Calculated properties

Task: estimate the r²SCAN+rVV10 with HSE06 band edges result for the trigonal Te(10-10)/orthorhombic RuSb₂(010) interface.
Answer: valence band offset ΔE_v (positive if lower in the substrate) 0.333 eV and conduction band offset ΔE_c (positive if lower in the substrate) 0.223 eV

Q: What does r²SCAN+rVV10 with HSE06 band edges give for the cubic SrSe(100)/orthorhombic In₄Te₃(010) interface?
A: The valence band offset ΔE_v (positive if lower in the substrate) is -1.24 eV and the conduction band offset ΔE_c (positive if lower in the substrate) is 1.23 eV.

Task: estimate the r²SCAN+rVV10 result for trigonal HfSe₂(0001) covered by rhombohedral Bi₂Te₂Se(0001).
Answer: interfacial work of separation 0.239 J m⁻², shortest interfacial contact distance 3.64 Å and interface dipole (ID) -0.0794 eV

Task: estimate the HSE06 + SOC result for the ZnO/CdZnO (Cd content 25%) interface on a (0001) ZnO substrate (remark: this method failed a lab check: barrier for holes).
Answer: valence band offset ΔE_v (positive if lower in the second layer) -0.0613 eV

Task: estimate the DFT (r2SCAN) result for double perovskite O₆SbSr₂Y.
Answer: bulk elastic modulus 145 GPa

Q: What does r²SCAN+rVV10 with HSE06 band edges give for the rhombohedral SrCN₂(01-12)/rhombohedral BaTiO₃(11-20) interface?
A: The valence band offset ΔE_v (positive if lower in the substrate) is 0.767 eV and the conduction band offset ΔE_c (positive if lower in the substrate) is 1.51 eV.

Task: estimate the r²SCAN+rVV10 result for orthorhombic BaSi₂O₅(100) covered by hexagonal Re(10-10).
Answer: shortest interfacial contact distance 2.19 Å and interface dipole (ID) 3.95 eV

Task: estimate the r²SCAN+rVV10 with HSE06 band edges result for a SiH/MoSe₂ heterobilayer (remark: this method failed a lab check: barrier for holes).
Answer: valence band offset ΔE_v (positive if lower in the top layer) -0.0601 eV

Task: estimate the r²SCAN+rVV10 result for I-42d CdSnAs2(110) on Fm-3m Rb2SnCl6(100).
Answer: interfacial work of separation 0.156 J m⁻², shortest interfacial contact distance 3.21 Å and interface dipole (ID) 0.401 eV

Q: What does r²SCAN+rVV10 give for MAX-phase Zr₂InN(0001) covered by cubic Ir(111)?
A: The interfacial work of separation is 6.40 J m⁻², the shortest interfacial contact distance is 2.55 Å and the contact potential difference Φ(film) − Φ(substrate) is 0.936 eV.

Task: estimate the r²SCAN+rVV10 result for cubic CoSi(100) covered by tetragonal Ni₃P(110), lattice match 3.
Answer: interfacial work of separation 3.27 J m⁻², shortest interfacial contact distance 2.19 Å and contact potential difference Φ(film) − Φ(substrate) 0.293 eV

Q: What does r²SCAN+rVV10 with HSE06 band edges give for Pnna BiTaO4(010) on F-43m BN(110)?
A: The valence band offset ΔE_v (positive if lower in the substrate) is 1.92 eV and the conduction band offset ΔE_c (positive if lower in the substrate) is 0.338 eV.

Task: estimate the r²SCAN+rVV10 with HSE06 band edges result for the cubic Ge(111)/hexagonal CaIn₂P₂(0001) interface.
Answer: valence band offset ΔE_v (positive if lower in the substrate) 0.264 eV and conduction band offset ΔE_c (positive if lower in the substrate) -0.206 eV

Q: What does r²SCAN+rVV10 with HSE06 band edges give for P-4m2 InGaP2(100) [zincblende (110)] on Cm ScAl3N4(010) [wurtzite (11-20)]?
A: The valence band offset ΔE_v (positive if lower in the substrate) is 1.64 eV and the conduction band offset ΔE_c (positive if lower in the substrate) is -1.61 eV.

Task: estimate the r²SCAN+rVV10 with HSE06 band edges result for P42/ncm AuBr(001) on Pm-3m BaSnO3(100).
Answer: valence band offset ΔE_v (positive if lower in the substrate) 0.339 eV and conduction band offset ΔE_c (positive if lower in the substrate) 0.258 eV

Task: estimate the HSE06 + SOC result for the ZnMgS (Zn content 25%)/Ge interface on a (110) Ge substrate.
Answer: valence band offset ΔE_v (positive if lower in the second layer) -2.97 eV, calculated bandgap of the first layer 3.98 eV and calculated bandgap of the second layer 0.716 eV